Computed values

DFT-r2SCAN run on CuAu-ordered Ga2SbAs (P-4m2) finished: calculated VBM–CBM gap = 0.00 eV; vs experiment: GaAs0.5Sb0.5 (alloy, F-43m): band gap = 0.81 eV
DFT (LDA) run on HfTiSe4, 2D form finished: calculated VBM–CBM gap = 0.00 eV